Fe1 P1 Ta4 (P4/mcc, no. 124), neutral antisite Fe on the Ta sublattice, supercell size: 24 atoms by AM05 => density of states within about 0.4 eV of the Fermi level 0.846 states/eV per atom, spin polarisation near the Fermi level -3.10 %, net spin moment of the cell 1.308 μB, largest spin moment on one atom 1.808 μB